Calculated properties

Within r²SCAN+rVV10, Be1 Se2 Zn1 in #160 is found to have a ΔEf of -0.84 eV/atom.

B1 O3 Pr1 in #15 was studied in HSE06, where its ΔEf equals -3.15 eV/atom.